## W2SSe3 (space group P21/m), sheet, 2 layers
GLLB-SC results
remark: doubtful
electron effective mass: 0.79 electron masses

## cesium rubidium platinum iodide CsRbPtI6 (space group F-43m)
BLYP results
electron effective mass: 0.40 electron masses